Simulation summary

crystal  symmetry  case  lab value  method  remark  result
monoclinic ordered AlAs0.5Sb0.5  No. 12  Si_Sb, site fraction 1/18  -  HSE06  -  DOS near EF (about ±0.4 eV) 0.309 states/eV per atom
L12 Ni3Fe  -  -  ordered moment 3 μB (for Fe, ordered alloy, approximate value, neutron scattering)  r2SCAN-L  -  DOS near EF (about ±0.4 eV) 0.782 states/eV per atom; spin polarization ratio near the Fermi energy -62.83 %; maximum local spin moment 2.925 μ_B
monoclinic Fe4Co5Ni7  No. 10  Zn_Fe (site 4 of 4), site fraction 1/8  -  PBEsol  -  DOS near EF (about ±0.4 eV) 0.952 states/eV per atom; spin polarization ratio near the Fermi energy -45.38 %; total magnetization of the cell 42.2 μ_B; maximum local spin moment 2.706 μ_B
tetragonal Ru2Al3  No. 139  Mo_Ru, site fraction 1/10  -  PBEsol  -  DOS near EF (about ±0.4 eV) 0.337 states/eV per atom
orthorhombic NbPt2  No. 71  -  -  HISS  -  DOS near EF (about ±0.4 eV) 0.400 states/eV per atom
cubic HfRuRhIn  No. 216  Ga_In, site fraction 1/8  -  PBEsol  -  DOS near EF (about ±0.4 eV) 0.186 states/eV per atom
hexagonal Mo2AlN  No. 194  -  -  WC  -  DOS near EF (about ±0.4 eV) 0.684 states/eV per atom
triclinic Fe8Pt6CoPd  No. 2  -  -  r²SCAN  doubtful: the cells may differ in a second way, such as a distortion that only some of them made, so their differences needn't come from the stated change  DOS near EF (about ±0.4 eV) 0.515 states/eV per atom; spin polarization ratio near the Fermi energy -55.29 %; ΔE_mix vs. C2/m Fe4Pt3Co and C2/m Fe4Pt3Pd -1.325 meV/atom
tetragonal V4MoPt5  No. 123  Au_Pt (site 2 of 3), 20% Au substitution  -  r2SCAN+SOC  -  DOS near EF (about ±0.4 eV) 0.791 states/eV per atom
FePt3Cu4  P-1  -  -  HISS  -  DOS near EF (about ±0.4 eV) 0.255 states/eV per atom; spin polarization ratio near the Fermi energy -11.38 %; maximum local spin moment 3.425 μ_B
cubic Ni4CuSe8  No. 216  -  -  vdW-DF3-opt2  -  DOS near EF (about ±0.4 eV) 0.616 states/eV per atom
monoclinic BaIrRh2In4  No. 12  -  -  HSE06  -  DOS near EF (about ±0.4 eV) 0.423 states/eV per atom
orthorhombic TaRuB  No. 51  Hf_Ta (11-fold site), site fraction 1/12  -  r²SCAN  doubtful: the cells may differ in a second way, such as a distortion that only some of them made, so their differences needn't come from the stated change  DOS near EF (about ±0.4 eV) 0.441 states/eV per atom
triclinic Pt5B2  No. 2  -  -  HSE06  -  DOS near EF (about ±0.4 eV) 0.295 states/eV per atom
La4Ge3  I-43d  neutral La interstitial, 28-atom cell  -  PBEsol  doubtful  DOS near EF (about ±0.4 eV) 0.634 states/eV per atom
cubic ErAu2In  No. 225  neutral Vac_In, calculated in a cell of 32 atoms  -  PBEsol  -  DOS near EF (about ±0.4 eV) 1.594 states/eV per atom; spin polarization ratio near the Fermi energy -74.45 %; total magnetization of the cell 20.41 μ_B; maximum local spin moment 2.539 μ_B